Formula & Space group & System & experimental value & Method & Remark & Result \\
\hline
15R-zinc sulfide & - & +0.75% uniaxial deformation along [0001] & unstrained ZnS (phase not stated): hole mass 0.59 m_e & DFT-PBEsol & - & reciprocal of the direction-averaged inverse hole effective mass 0.425 m_0; elastic strain energy 0.351 meV/atom; uniaxial stress (tension positive) 0.941 GPa \\
MgIn2SiO6 & R-3 & - & - & DFT-PBEsol & - & E_f -2.2 eV/atom \\
MgTa5O12 & C2 & - & - & MACE-MPA-0 (machine-learned potential) & doubtful: it relaxed to a cell whose proportions differ from the given one's by over 8% & mean atomic volume 14 Å³/atom \\
Zr4SnC2Sb & P-6m2 & - & - & AM05 & - & near-Fermi-level density of states (DOS, window half-width ≈ 0.2 eV) 0.489 states/eV per atom \\
LaAu & Pnma & - & - & DFT-r2SCAN & - & E_f -0.9 eV/atom \\
Fe5CoMn6 & Immm & - & - & DFT-PBEsol & doubtful & E_f 0.0 eV/atom \\
HgGa2SSe3 & P1 & - & - & mBJ & - & reciprocal of the direction-averaged inverse hole effective mass 0.506 m_0 \\
NpSi3 & P4/mmm & - & - & DFT-HSE06 & - & near-Fermi-level density of states (DOS, window half-width ≈ 0.4 eV) 0.433 states/eV per atom; highest spin magnetic moment among all atomic sites 3.211 μ_B \\
GaSF & P3m1 & under an applied pressure of 0.5 GPa & - & GW (G₀W₀@r²SCAN) & - & calculated bandgap energy 5.4 eV \\
UAg2Si2 & I4/mmm & - & - & v2-sregTM & - & near-Fermi-level density of states (DOS, window half-width ≈ 0.4 eV) 0.980 states/eV per atom; highest spin magnetic moment among all atomic sites 2.391 μ_B \\
Pd4NiAgIn6 & I4/mmm & - & - & DFT-PBEsol & without LO-TO splitting & highest-frequency Γ mode without LO–TO splitting 171 1/cm \\
SrAlGeH & P3m1 & - & - & HSE06@PBE & - & calculated bandgap energy 1.2 eV \\
Al6Se5S & P3m1 & biaxially strained by -1.5% in the (0001) plane & - & HSE06+D3 & - & electron band mass 0.52 m_0 \\
In3Al3As4P2 & Cm & - & - & DFT-r2SCAN & - & mean atomic volume 25 Å³/atom \\
Na2NiH4 & I4/mmm & - & - & DFT (LDA) & - & calculated bandgap energy 0.0 eV \\
CsNaZnS2 & C2/c & +1.5% uniaxial deformation along [100] & - & DFT-HSE06 & - & calculated bandgap energy 3.5 eV \\